Computed values

r2SCAN+rVV10 predicts that C12H10Br2O6 (No. 14) has an electron effective mass along the c axis of 3.4 mₑ and an electron effective mass along the b axis of 7.2 mₑ.
r²SCAN predicts that La3Pd2Au4 (C2/m) has an Au 5d electron count per atom (filled states) of 9.6 and a centroid of the occupied Au 5d PDOS (E_F = 0) of -4.77 eV.